Calculated properties

r2SCAN with HSE06 band edges gives boron substituting for oxygen in cubic Sc₂O₃ (space group #206) (remark: a further charge may be stable) a highest stable charge state of 5 e and a lowest stable charge state of -3 e.
HSE gives gold substituting for aluminum in Al7 N8 Sc1 (space group #8) (atomically ordered alloy, substitution at the 2a Wyckoff site, 4 neighbouring N atoms, average site–N distance 1.91 Å) (remark: a charge may not be stable; the carriers may be the host's own; a further charge may be stable) a highest stable charge state of 4 e.
DD-RSH-CAM predicts that niobium substituting for germanium in orthorhombic GeSe (remark: a charge may not be stable) has a highest stable charge state of 2 e and a lowest stable charge state of -1 e.
r2SCAN+rVV10 with HSE06 band edges predicts that arsenic substituting for tellurium in Cd1 Mg3 Te4 (space group #215) (chemically ordered alloy) (remark: this method missed its lab check) has a highest stable charge state of 1 e and a lowest stable charge state of -1 e.
HSE predicts that antimony substituting for carbon in C1 N4 Si2 (space group #41) (remark: the carriers may be the host's own; a charge may not be stable; this method missed its lab check) has a highest stable charge state of 1 e and a lowest stable charge state of -3 e.
HSE gives Bi on Ba's site in tetragonal BaTiO3 (space group P4mm) (remark: the perfect host is probably unstable at 0 K; a further charge may be stable) a highest stable charge state of 1 e and a lowest stable charge state of 0.00 e.
r2SCAN with HSE06 band edges gives interstitial potassium in In1 N1 (remark: a lower state may be missing; this method missed its lab check) a highest stable charge state of 1 e and a lowest stable charge state of 0.00 e.
DD-RSH-CAM predicts that titanium substituting for cadmium in Cd1 Te1 (remark: this method missed its lab check) has a highest stable charge state of 1 e and a lowest stable charge state of 0.00 e.
DD-RSH-CAM predicts that platinum substituting for aluminum in Al1 Ga1 Sb2 (space group #115) (chemically ordered alloy) (remark: a further charge may be stable) has a highest stable charge state of 0.00 e.
DD-RSH-CAM gives Er on Zn's site in zinc-blende ZnS (space group F-43m) (remark: a charge may not be stable; the carriers may be the host's own; a further charge may be stable; this method missed its lab check) a highest stable charge state of 1 e.
HSE gives boron substituting for arsenic in Al4 As1 Sb3 (space group #215) (chemically ordered alloy) a highest stable charge state of 0.00 e and a lowest stable charge state of -2 e.
DD-RSH-CAM gives platinum substituting for cadmium in wurtzite CdSe (space group #186) a highest stable charge state of 1 e and a lowest stable charge state of -1 e.